First-principles data

BaAg9Zn3 in C2/m was studied in DFT-r2SCAN, where its absorption of a small sphere in water (400 to 700 nm) equals 24 μm²/μm³ and its absorption of a small sphere in water (700 to 1350 nm) equals 2.8 μm²/μm³.